DFT (r2SCAN) run on amorphous InGaZnO4 of low density (4.75 g/cm³), H atom (neighbours Zn at 1.74 Å (which has 3 O); nearest O at 2.33 and 2.54 Å) with the most spin in its sphere at interstitial H (charge 0; as H on metal; nearest metals Zn at 1.7 Å, In at 2.6 Å, In at 2.8 Å, In at 3.0 Å and Ga at 3.2 Å) (remark: a learned potential made the glass; the structure isn't a minimum in HSE06; this form is never the stable one in HSE06) finished: ¹H Fermi contact hyperfine coupling = 1008 MHz, principal hyperfine parameter A_ii of ¹H (smallest in magnitude) = 1005 MHz, ¹H A-tensor principal value (middle by absolute value) = 1009 MHz, principal value of A(¹H) with the largest magnitude = 1011 MHz
HSE06 on r2SCAN geometries run on amorphous ternary oxide containing gallium and zinc in a mole ratio of 5 to 1, H atom (neighbours Ga at 1.61 Å (which has 3 O), Zn at 1.85 Å (4 O); nearest O at 2.41 and 2.73 Å) at an O vacancy holding one H (charge 0; as H on metal; the missing O was bonded to 2 Ga and 1 Zn; nearest metals Ga at 1.6 Å, Ga at 1.8 Å, Zn at 2.2 Å, Ga at 2.9 Å and Ga at 3.1 Å) (remark: not checked against measurements; a learned potential made the glass; it may ionize in a larger cell; this form is never the stable one in HSE06) finished: ¹H Fermi contact hyperfine coupling = 200 MHz, principal hyperfine parameter A_ii of ¹H (smallest in magnitude) = 194 MHz, ¹H A-tensor principal value (middle by absolute value) = 197 MHz, principal value of A(¹H) with the largest magnitude = 207 MHz